DFT results

compound; symmetry; case; functional; remark; result
Ge7C; Imm2, no. 44; neutral germanium vacancy (V_Ge) (site 5 of 7), 32-atom cell, C-rich; PBEsol+D3; doubtful: it includes the strain energy of another functional's geometry; defect formation energy 2.45 eV
HfSeH2; R-3m, no. 166; -; MACE-MPA-0+D3(BJ) (machine-learned potential); -; "shear modulus (Hill average) 37.47 GPa; Young's modulus (Hill average) 92.05 GPa; elastic constant C11 216.7 GPa; elastic constant C12 74.60 GPa; elastic constant C13 11.45 GPa; elastic constant C33 44.80 GPa"
Ga2SeS; Pm, no. 6; sheet, 2 layers; r2SCAN+D3(BJ); -; ionization potential 5.91 eV
(101) CuTiHf surface; P4/mmm, no. 123; 11.7 Å film; PBEsol; -; calculated band gap 0.00 eV
YPS; P21/m, no. 11; hydrogen-on-oxygen substitution (H_O) (site 5 of 5), 1 in 28; HSE06; -; "lattice constant a 5.040 Å; lattice constant b 8.049 Å; lattice constant c 7.347 Å; mean distance from the doped site to its nearest neighbour 1.746 Å; change in volume per atom -0.351 %"
TaCu2LiSe4; P-42m, no. 111; tungsten-on-tantalum substitution (W_Ta), 1 in 4; sX-LDA; -; "calculated widest gap near the Fermi level 0.928 eV; calculated gap between filled and empty levels 0.632 eV; net spin moment of the cell 1 μB; largest spin moment on one atom 0.812 μB"
Mg5Ni; P4/mmm; (110) surface, 6.6 Å film; PBEsol; -; work function 3.70 eV
Sr3BaS2H4; Cm, no. 8; -; r2SCAN; -; "density 3.479 g/cm³; mean distance to the nearest neighbour 2.647 Å; lattice constant a 15.86 Å; lattice constant b 4.285 Å; lattice constant c 7.436 Å; β of the conventional cell 117.8 °"
(001) Co5FeMn6 surface; Immm, no. 71; 5.9 Å film; HSE06; -; "density of states within about 0.2 eV of the Fermi level 0.239 states/eV per atom; spin polarisation near the Fermi level 8.55 %; largest spin moment on one atom 3.919 μB"
TiCa4N4; P-1, no. 2; scandium-on-titanium substitution (Sc_Ti), 1 in 4; PBEsol; -; substitution energy 2.38 eV
(110) Fe4Mo surface; I4/m, no. 87; 4.5 Å film; PBEsol; -; "mean distance to the nearest neighbour 2.403 Å; distance between the film's outermost nuclei 3.535 Å; shortest distance between two atoms 2.385 Å"
(100) Sn7Au2Ni4 surface; C2/m, no. 12; 6.6 Å film; r2SCAN; -; "mean distance to the nearest neighbour 2.619 Å; distance between the film's outermost nuclei 4.745 Å; shortest distance between two atoms 2.554 Å"
(110) SrBa2SeO6 surface; Fm-3m, no. 225; 8.8 Å film; HSE06; -; "mean distance to the nearest neighbour 2.039 Å; distance between the film's outermost nuclei 8.196 Å; shortest distance between two atoms 1.731 Å"
La5YSb6; C2/m; neutral Sb vacancy (site 1 of 2), 36-atom cell; r2SCAN; -; "mean outward shift of the defect site's first shell of neighbours 0.076 Å; largest shift of a host atom 0.148 Å"
Zr2Pt2GaSb; I-42d; -; PBEsol; -; volume 20.3 Å³ per atom
BaAu6Ge; R-3m; -; PBEsol; -; energy of formation -0.26 eV per atom